| Formula | Case | Functional | Remark | Donor level (+/0) above Ev [eV] | Donor level (+/0) below Ec [eV] |
|---|---|---|---|---|---|
| baddeleyite-type hafnium dioxide | Lu at the Hf position, total magnetization (μB): 2 for q = +1, 1 for q = 0 | hybrid DFT (HSE06) | the same atoms are lower as another defect; the host itself traps this carrier about as well | 0.28 | 5.44 |